| crystal | space group | system | method | remark | work function [eV] |
|---|---|---|---|---|---|
| CoNiSi$_4$ | R$\bar{3}$m, rhombohedral | (11$\bar{2}$0) surface plane, 7.5 Å thick film | DFT (LDA) | - | 5.19 |
| PdNiGeSi | Pmn2$_1$, orthorhombic | (1 0 0) surface plane, 6.9 Å thick film | DFT-PBEsol | - | 4.63 |
| CoCu$_5$ | P2/m, monoclinic | (0 0 1) surface plane, 6.2 Å thick film | DFT-r2SCAN | - | 4.76 |
| Pt$_4$GeSi | C2/m, monoclinic | (1 0 0) surface plane, 10.0 Å thick film | DFT-PBE | - | 4.78 |
| CeNiAs | P6$_3$/mmc, hexagonal | (11$\bar{2}$0) surface plane, 6.1 Å thick film | DFT-PBEsol | - | 3.43 |
| MoNi | - | (001) film, about 11 Å thick ({001} on the underlying tetragonal axes), with Mn for the outermost Mo | DFT-r2SCAN | - | 3.88 |
| WReS$_3$Te | P2$_1$/m, monoclinic | sheet, 1 ML | DFT-r2SCAN | doubtful | 4.83 |
| RuTeSe | Pmn21 | (010) surface, 6.2 Å film | DFT-PBEsol | - | 4.74 |
| monoclinic CoGe | C2/m | (100) surface, 11.4 Å film | MS2 | - | 4.57 |
| FeNiB$_2$ | - | (010) film, thickness ≈ 7 Å, indices referred to the ordered cell | DFT-PBEsol | - | 4.82 |
| ZrTa3C4 | P21/m | (010) surface, 4.8 Å film | DFT-r2SCAN | - | 3.92 |
| Hf$_2$ZrTiS$_8$ | - | neutral sulfur monovacancy (next to 2 Hf and 1 Ti) in a sheet, 36-atom supercell | DFT-PBE | - | 5.08 |